Simulation summary

We ran r²SCAN+D3(BJ) on VReS₃Te (space group P3m1, #156) (with the lattice vectors of MoReS₃Te) and found that its lowest q = 0 optical phonon frequency ν_opt (minus sign if imaginary) is 26.02 cm-1.

We ran vdW-DF-cx on CuAu-ordered copper aluminum diselenide and found that its lowest q = 0 optical phonon frequency ν_opt (minus sign if imaginary) is 65.95 cm-1.

We ran PBEsol on TaVPt₆ (space group Cmmm, #65) (+0.8% (001) biaxial strain) and found that its lowest q = 0 optical phonon frequency ν_opt (minus sign if imaginary) is 56.63 cm-1.

We ran MACE-MPA-0 (machine-learned potential) on ordered Ba₀.₈Ca₀.₂Se (space group R3̄m, #166) and found that its lowest q = 0 optical phonon frequency ν_opt (minus sign if imaginary) is 38.96 cm-1.